Simulation summary

Calculations on tetragonal Zn4SSe2Te (I-4) with GGA-PBE yield a conduction-band effective mass of 0.10 m0.
Calculations on trigonal intermetallic PtFe5 (P-3m1) (on the lattice of PtCu5) with GGA-PBE yield a near-Fermi-level density of states (DOS, window half-width ≈ 0.2 eV) of 1.996 states/eV per atom, a spin polarization near E_F of 6.83 % and a highest spin moment of any atom of 2.111 μB.
Calculations on cubic magnesium indium selenide (MgIn2Se4) (Fd-3m) with PBE+D3(BJ) (remark: doubtful) yield a low-frequency dielectric constant of 13.7.
Calculations on trigonal Cd2Sn2S3Te (P3m1) (on the lattice of Cd2Zn2S3Te) with HSE06 yield a calculated VBM–CBM gap of 0.00 eV.
With LDA, we obtain for tetragonal mercury aluminum telluride HgAl2Te4 (I-4) (at 4 GPa) an atomic volume of 27.9 Å³/atom.
Calculations on CrHf4NbN6 (P-3m1) (-1.2% uniaxial strain along [0001]) with HSEsol yield a calculated VBM–CBM gap of 0.00 eV.
Calculations on trigonal cadmium selenide (CdSe) (P3_121) with GGA-PBEsol (remark: doubtful) yield a mean distance to the closest neighbouring atom of 2.620 Å, a c-axis lattice parameter of 9.767 Å and a ⟨d_NN⟩ (Cd site, 2-fold coordination) of 2.620 Å.
With GGA-PBEsol, we obtain for Sr2NiMoS6 (Fm-3m) an atomic volume of 19.9 Å³/atom.
Calculations on monoclinic titanium orthosilicate (TiSiO4) (P2/c) (at 4 GPa) with rVV10 (remark: doubtful) yield a direction-averaged hole mass m_h (harmonic mean) of 1.649 m0.
Calculations on tetragonal zirconium vanadium nitride ZrVN2 (P4/mmm) with LAK (remark: not the ground state) yield a near-Fermi-level density of states (DOS, window half-width ≈ 0.2 eV) of 0.348 states/eV per atom, an average v_F of 4.444 10⁵ m/s, a spin polarization near E_F of 47.71 % and a highest spin moment of any atom of 1.923 μB.
Calculations on orthorhombic zirconium disilicide (ZrSi2) (Fddd) (+3% biaxial strain in the (001) plane) with revPBE yield a near-Fermi-level density of states (DOS, window half-width ≈ 0.2 eV) of 0.345 states/eV per atom.
With GGA-PBE, we obtain for Co3NiCu (R3m) (+1.6% uniaxial strain along [0001]) a near-Fermi-level density of states (DOS, window half-width ≈ 0.2 eV) of 0.901 states/eV per atom, a spin polarization near E_F of -64.70 % and a highest spin moment of any atom of 1.628 μB.
With PBE+D3(BJ), we obtain for trigonal InGa3Se3S (P3m1) (-1.6% biaxial strain in the (0001) plane) an out-of-plane strain ε_⊥ for the (0001) orientation of 0.940 %.
Calculations on TaWC2 (P-6m2) with GGA-PBE yield a density of 12.72 g/cc, a mean distance to the closest neighbouring atom of 2.119 Å, a unit-cell parameter a of 3.671 Å, a c-axis lattice parameter of 4.349 Å and a ⟨d_NN⟩ (W site, 5-fold coordination) of 2.141 Å.
With GGA-PBE, we obtain for tetragonal LuSH (P4/nmm) a C13 of 55.38 GPa, a C33 of 123.8 GPa, a C44 of 56.40 GPa, a ν_VRH of 0.230, a longitudinal wave speed c_L in a polycrystal of 4.639 km s⁻¹ and an isotropic aggregate V_S of 2.748 km s⁻¹.
With r²SCAN, we obtain for β-NiMn (at 4 GPa) a magnetization M of 2.37 Bohr magnetons per atom.